First-principles data

[optB88-vdW] TiSnPtSe6 in P3m1, +2.4% biaxial strain in the (0001) plane: computed band-gap energy = 0.0 eV
[WC] K2NaBi in F-43m: computed band-gap energy = 0.2 eV
[r²SCAN+rVV10] Pb2SnSTe2 in P3m1, +1.6% (0001) biaxial strain, out-of-plane dimension fixed: computed band-gap energy = 0.6 eV
[HSEsol] Ti6W3Ni2Pd in Immm: computed band-gap energy = 0.0 eV
[r²SCAN0] InTaF6 in Fm-3m: computed band-gap energy = 5.7 eV
[HSE06+D3(BJ)] Ti4SnGeAs2Te4 in I-42m, 3 GPa: computed band-gap energy = 0.0 eV
[HSE06] CsRbCaBr4 in I4mm: computed band-gap energy = 5.4 eV
[LDA] MoNb2N3 in P63/mmc: computed band-gap energy = 0.0 eV